When ordered Sc₀.₇₅In₀.₂₅N [P2₁/m, #11] is calculated with SCAN, the directional harmonic mean hole mass ⟨1/m_h*⟩⁻¹ is 0.550 mₑ.
We ran PBEsol on ZnS [P6₃mc, #186] (biaxially strained by +0.8% in the (0001) plane) and found that its directional harmonic mean hole mass ⟨1/m_h*⟩⁻¹ is 0.392 mₑ, its strain energy E_s is 0.954 meV/atom and its average in-plane normal stress (+ tensile, − compressive) is 1.259 GPa. When unstrained ZnS (phase not stated) is measured, the hole mass is 0.58 m_e (300 K, zincblende and wurtzite not distinguished).
When cubic CsSnBr₃ (pressure: 0.5 GPa) is calculated with PBE, the directional harmonic mean hole mass ⟨1/m_h*⟩⁻¹ is 0.056 mₑ.
We ran PBE+D3(BJ) on PbZnSSe [P3m1, #156] (+1.5% uniaxial deformation along [11̄00], cell otherwise fixed) (remark: doubtful: the gap is so narrow that the bands may be inverted) and found that its directional harmonic mean hole mass ⟨1/m_h*⟩⁻¹ is 0.292 mₑ.
When vacancy-ordered double perovskite Cs2SnCl6 [Fm-3m] (+1.6% uniaxial strain along [001]) is calculated with LDA (remark: doubtful), the directional harmonic mean hole mass ⟨1/m_h*⟩⁻¹ is 1.300 mₑ.
We ran PBEsol on ordered W₀.₇₅Mo₀.₂₅O₃ [I4mm, #107] (biaxially strained by -3% in the (001) plane) (remark: doubtful: the gap is so narrow that the bands may be inverted) and found that its directional harmonic mean hole mass ⟨1/m_h*⟩⁻¹ is 1.538 mₑ.
We ran PBE on a 2D sheet of BiSbSe₃ and found that its directional harmonic mean hole mass ⟨1/m_h*⟩⁻¹ is 0.872 mₑ.
When Li₂SbNbO₆ [R3, #146] is calculated with PBE (remark: doubtful), the directional harmonic mean hole mass ⟨1/m_h*⟩⁻¹ is 2.311 mₑ.
We ran GFN1-xTB (tight binding) on TiO₂ [P6₄22, #181] (-3% biaxial strain parallel to (0001), zero out-of-plane strain) and found that its directional harmonic mean hole mass ⟨1/m_h*⟩⁻¹ is 2.638 mₑ, its strain energy E_s is 11.44 meV/atom and its average in-plane normal stress (+ tensile, − compressive) is -3.710 GPa. In experiments on unstrained TiO2 (anatase, I41/amd), the hole mass is 0.8 m_e (298 K).
When Mg2GaAl3O8 [C2/m] is calculated with LDA (remark: doubtful), the directional harmonic mean hole mass ⟨1/m_h*⟩⁻¹ is 1.763 mₑ.
We ran r2SCAN on HfZrO4 [Pc] (remark: doubtful) and found that its directional harmonic mean hole mass ⟨1/m_h*⟩⁻¹ is 2.671 mₑ.
When GaAlO₃ [R3̄c, #167] is calculated with PBE+D3, the directional harmonic mean hole mass ⟨1/m_h*⟩⁻¹ is 0.774 mₑ.
When K₂PdC₂ [P3̄m1, #164] (lattice parameters set to Rb₂PdC₂ values) is calculated with PBEsol+SOC (remark: doubtful), the directional harmonic mean hole mass ⟨1/m_h*⟩⁻¹ is 0.721 mₑ.
We ran WC on a 2D sheet of GeSe and found that its directional harmonic mean hole mass ⟨1/m_h*⟩⁻¹ is 0.208 mₑ.
When WO₂F₂ [Pmc2₁, #26] (biaxially strained by -1% in the (100) plane) is calculated with LDA, the directional harmonic mean hole mass ⟨1/m_h*⟩⁻¹ is 1.541 mₑ, the strain energy E_s is 3.083 meV/atom and the average in-plane normal stress (+ tensile, − compressive) is -2.805 GPa.
When a 2D sheet of WMo₂S₆ is calculated with GFN1-xTB (tight binding), the directional harmonic mean hole mass ⟨1/m_h*⟩⁻¹ is 1.454 mₑ.